[r2SCAN-D4//ωB97X-D3(BJ)] Ga(C₂H₄)(C₂H₅)₂ + H₂ abstraction channel of the gas-phase H + Ga(C₂H₅)₃ reaction: heat of reaction ΔH at 298 K = -74.7 kJ/mol
[HSE06 on r2SCAN geometries] an extra Zn atom in amorphous LaAlO3, charge 0, mean over cells' lowest sites (remark: not checked against measurements; a learned potential made the glass): E_sol vs. isolated Zn atom = 0.65 eV
[DD-PBE0 on HSE06 geometries] C-type Y₂O₃, H in an interstitial position, 0 charge state, S = 1/2, symmetry close to C3 (remark: this charge is never the stable one): net unpaired spin on all hydrogen atoms combined = 0.63 electrons, net unpaired spin on all oxygen atoms combined = 0.37 electrons, net unpaired spin on all yttrium atoms combined = 0.00 electrons
[B2GP-PLYP-D3(BJ)//ωB97X-D3(BJ)] gaseous Cu(CO)2, name: dicarbonylcopper (remark: not checked against measurements): vertical ionization potential = 6.06 eV, adiabatic ionisation energy = 5.99 eV, electron affinity (vertical) = 0.76 eV, EA_adiab = 0.92 eV, vertical detachment energy (VDE) of the anion = 0.96 eV
[harmonic transition-state theory on RPBE//rev-vdW-DF2] the reaction CNH2* → NH2* + C* on Si-terminated HfSi(210) (axes b < c < a): log10(k1/s⁻¹), forward step, T = 200 °C = -0.1, log10(k1/s⁻¹), forward step, T = 300 °C = 2.5, log10(k1/s⁻¹), forward step, T = 400 °C = 4.3
[B3LYP-D4/C-PCM with 12 explicit outer waters] [MoO₂(C₃H₃O₄)(OH)(H₂O)] species in an aqueous medium, octahedral, singlet, ligand bound by 2 carboxyl O, protonated at carboxyl O; ligand, in any protonation state: malonate: dav(Mo–O_carboxyl) = 2.278 Å, Mo–oxo bond length (avg.) = 1.702 Å, Mo–O(H) bond length (avg.) = 1.850 Å, ⟨r(Mo–OH2)⟩ = 2.273 Å, number of solute–H···OH₂ hydrogen bonds to the outer waters = 4, number of HOH···solute hydrogen bonds from the outer waters = 6
[B2GP-PLYP-D3(BJ)//ωB97X-D3(BJ)] the gas-phase dissociation CH2 → CH + H (remark: not checked against measurements): bond dissociation energy (BDE) at 0 K = 4.32 eV
[CCSD(T)//PBE0-D3(BJ)] gas-phase reaction CH3CH(CH3)NH2 → CH3CHCH2 + NH3 (remark: not checked against measurements): ΔH_rxn at 298 K = 60.0 kJ/mol
[transition-state theory on optB88-vdW//r2SCAN+rVV10] a-Si₃N₄ with 4.3 NH₂/nm² and 4.3 NH/nm², reaction N-H* + HfCp(OMe)3 → N-Hf(C5H5)(OMe)2* + MeOH (HfCp(OMe)3 = (cyclopentadienyl)trimethoxohafnium) at a full inhibitor layer of acetic acid (bound by AcOH + NH2* → C2H3O2* + NH3; 4.3 per nm²), cell footprint 1.16 nm², gas pressure set to 10 Pa (remark: not checked against measurements; its edge-sharing tetrahedra may be unusually reactive; one patch of a glass that a learned potential made; the slab has a lower form; with estimated vibrations): log10 of the net rate per site in s⁻¹ at 150 °C, ignoring competing reactions = -13.3, log10 of the net rate per site in s⁻¹ at 250 °C, ignoring competing reactions = -12.1, log10 of the net rate per site in s⁻¹ at 350 °C, ignoring competing reactions = -11.3
[r2SCAN+rVV10] normal Zn-O bond near the interface of a-Al₂O₃ on a-InGa₃Zn₂O₈, 0.5 Å into the amorphous InGa3Zn2O8 from interface 2, total charge 0, reaction: Zn-O + H2 → Zn-H + H-O (remark: one path at one site in one model; the H2 is bound to the site; the start is hardly a minimum; not checked against measurements): EIS − E(site⁰) − E(H₂, gas) = 1.04 eV
[r2SCAN ΔSCF on r2SCAN+rVV10 geometries] Si(100)(2×1) with 0.5 ML OH and 0.5 ML H paired on each dimer, with OH confined to one side of the row, O atom (bonded to 2 Si of the surface) of reacted N2O (split into N2 (with no bond to the surface) and O (on Si)), surface coverage 0.85 nm⁻² (remark: other products may be lower): O 1s BE (vs. E_vac of the adsorbate-free surface, one-point calibration to experiment) = 535.75 eV
[r2SCAN-D4//ωB97X-D3(BJ)] gas-phase dissociative ionization e⁻ + PdCl2(PMe3) → PdCl2⁺ + PMe3 + 2 e⁻ (remark: not checked against measurements): thermochemical onset at 0 K = 13.14 eV
[r2SCAN+rVV10] bare Ir(111), surface Ir atom (bonded to 9 Ir, and to Cl and Mo of the adsorbate; 0.1 Å above the adsorbate-free surface's top heavy atom) beside intact adsorbed MoOCl4, coverage 0.98 per nm² (remark: partly dissociated, with a bond stretched by over 18%; at best metastable, as a reacted form is lower): lower end of the Ir–Ir bond-length range = 2.69 Å, longest Ir–Ir bond length = 2.80 Å, iridium–chlorine bond distance to the adsorbate = 2.39 Å, iridium–molybdenum bond distance to the adsorbate = 2.91 Å
[scalar-relativistic r2SCAN] isolated system of one neutral nitrogen atom and one neutral sodium atom, putative electronic ground state: energy of the highest occupied orbital at an internuclear distance of 0.7 Å = -3.15 eV, energy of the highest occupied orbital at an internuclear distance of 0.8 Å = -3.62 eV, energy of the highest occupied orbital at an internuclear distance of 0.9 Å = -3.99 eV, energy of the highest occupied orbital at an internuclear distance of 1 Å = -4.19 eV, energy of the highest occupied orbital at an internuclear distance of 1.1 Å = -4.28 eV, energy of the highest occupied orbital at an internuclear distance of 1.2 Å = -4.29 eV
[ωB97X-D3(BJ)] gaseous IrH(SiHCl2)Cp(CO): permanent electric dipole moment (μ) = 5.03 D
[scalar-relativistic r2SCAN] isolated system of one neutral beryllium atom and one neutral nickel atom, for the lowest state found, signed by the polarity of the nickel end: μ(R = 1.4 Å) = 0.73 D, μ(R = 1.5 Å) = 0.78 D, μ(R = 1.6 Å) = 0.82 D
[r2SCAN with HSE06 band edges] diamond-cubic Ge (space group Fd-3m), Au on Ge's site (remark: an unsure finite-size correction; spin-orbit coupling matters here, and is left out; less sure for a partly filled d or f shell; a charge may not be stable; this method missed its lab check): transition level ε(+/0) measured from the VBM = 0.09 eV, donor ionization energy (+/0) = 0.67 eV; vs observed: Ge (Fd-3m): defect level above the valence band = 0.05 eV (for Au, donor), defect level below the conduction band = 0.62 eV (for Au, 300 K, donor)
[HSE06 on r2SCAN geometries] amorphous InGaZnO_x (In/Ga/Zn molar ratio 1/3/2), O atom (bonded to 1 In and 2 Ga; 3.33 Å from the defect) at an O vacancy (charge 0; the missing O was bonded to 2 In, 1 Ga and 1 Zn; nearest metals In at 1.4 Å, Ga at 1.6 Å, In at 2.5 Å, Zn at 2.6 Å and Ga at 3.7 Å) (remark: such values missed their lab check; a learned potential made the glass): ¹⁷O quadrupole coupling C_Q (eQV_zz/h) = 4.54 MHz
[transition-state theory on r2SCAN+rVV10 (no better than guessing on published processes)] clean W(110) compared with amorphous SiO₂ with an OH density of 4.1 nm⁻², initial uptake of dimethylbis(methylcyclopentadienyl)hafnium with no inhibitor, precursor pressure of 10 Pa (remark: this method missed its lab check on sticking probabilities; first steps on ideal surfaces, not a film's selectivity; one patch of a glass that a learned potential made; the slab has a lower form; this approach missed its lab check on selectivity; uptake on W(110) may be too high): log10 of the W(110)/SiO₂ uptake rate ratio at 150 °C = 0.7, log10 of the W(110)/SiO₂ uptake rate ratio at 250 °C = 1.7, log10 of the W(110)/SiO₂ uptake rate ratio at 350 °C = 2.4
[HSE06] HfO₂/Si(001) interface with a nearby oxygen vacancy, 0.3 Å into the amorphous HfO2 from interface 1, the upper (001) face of Si against HfO2, at a site bonded to 1 Hf + 2 Si, Fermi level at the VBM of Si, against O2 molecules (remark: one site in one model; not checked against measurements): ΔEf, charge state +1 = 5.30 eV
[LAK on r2SCAN geometries] Ga₂O₃ in the amorphous state, Ga atom (bonded to 4 O; 3.03 Å from the defect) at an O vacancy holding one H (charge +1; as H on metal; the missing O was bonded to 3 Ga; nearest metals Ga at 1.8 Å, Ga at 2.0 Å, Ga at 2.3 Å, Ga at 3.1 Å and Ga at 3.2 Å) (remark: such values missed their lab check; a learned potential made the glass): ⁷¹Ga quadrupolar coupling constant C_Q = 12.6 MHz
[LAK on r2SCAN geometries] amorphous InGaZnO_x (In/Ga/Zn molar ratio 2/1/3), In atom (neighbours O at 2.03, 2.16, 2.18 and 2.27 Å; nearest metal Zn at 2.80 Å; 1.98 Å from the defect) with the most spin in its sphere at an O vacancy (charge +1; the missing O was bonded to 1 In and 2 Zn; nearest metals Zn at 1.5 Å, In at 2.0 Å, Zn at 2.6 Å, Zn at 3.3 Å and Zn at 3.4 Å) (remark: not checked against measurements; a learned potential made the glass; it may ionize in a larger cell; the isotropic part lacks core polarization; this form is never the stable one in HSE06): ¹¹⁵In Fermi contact hyperfine coupling = 2058 MHz, ¹¹⁵In hyperfine interaction along the principal axis of weakest coupling = 1993 MHz, ¹¹⁵In hyperfine coupling tensor principal component (intermediate in magnitude) = 1999 MHz, principal value of A(¹¹⁵In) with the largest magnitude = 2181 MHz
[HSE06 on r2SCAN geometries] low-density a-InGaZnO₄ (ρ = 5.24 g/cm³), Ga atom (bonded to 4 O; 3.73 Å from the defect) at interstitial H (charge +1; as a hydroxyl; nearest metals Zn at 2.5 Å, In at 2.7 Å, Ga at 3.2 Å, Ga at 3.4 Å and Zn at 3.5 Å) (remark: such values missed their lab check; a learned potential made the glass): ⁷¹Ga quadrupolar coupling constant C_Q = -13.4 MHz
[PBEsol] columnar-ordered Y-substituted wurtzite AlN (Y on 16.7% of cation sites, filled columns parallel to the c axis), monodomain state, Al₄₀Y₈N₄₈ cell at its equilibrium lattice parameters (remark: not checked against measurements): elastic constant C11 = 302 GPa, elastic constant C12 = 142 GPa, elastic constant C13 = 111 GPa, elastic constant C33 = 294 GPa, elastic constant C44 = 93 GPa